According to B3LYP-D4/C-PCM, TS2 for the aqueous H₂O₂ oxidation of the In-P bond in the In(OH)₂(H₂O)-PH₂ cluster model of InP (3 further explicit waters, etchant at 1 mol/L, multistep oxidation; at this point: In-O forms) has an interatomic distance r(In-P) for the bond to the departing group of 2.555 angstrom, an imaginary frequency magnitude of 70 cm^-1, a forming In–O bond distance of 2.604 angstrom and an angle of the bond being formed to the leaving-group bond of 85 deg.